Simulation summary

1. Al₂O₃ (amorphous, 7.2 surface F per nm²), surface Al atom (bonded to 2 F and 2 O, and to O of the adsorbate; 1.2 Å below the adsorbate-free surface's top heavy atom) beside adsorbed atomic O, 0.90 nm⁻² coverage: HSE06 ΔSCF on r²SCAN+rVV10 geometries (remark: its lab check passed, but had no case like this; one small patch, and a learned potential made the glass; the surface is metastable, as it has a lower form; its calibration, in a metal, may not carry over; a bond of the surface opens) core-level Al 2p3/2 binding energy (from the vacuum level of the adsorbate-free surface, calibrated to one measured line) 80.58 eV